At the AM05 level, SnRbCsClI5 (Imm2, No. 44) (remark: doubtful: the cell and its end members may not have kept one structure) shows a ΔH_mix relative to Cs2SnClI5 (I4mm) and Rb2SnClI5 (I4mm) of 0.462 meV per atom.